DFT results

[a learned potential, on a structure that the potential relaxed and DFT didn't] Nd6Mg23 (Fm-3m): volume by a learned potential, on a structure that it relaxed and DFT didn't = 25.38 Å³ per atom, formation energy by a learned potential, on a structure that it relaxed and DFT didn't = -0.056 eV per atom, energy above rivals by a learned potential, on a structure that it relaxed and DFT didn't = 35 meV per atom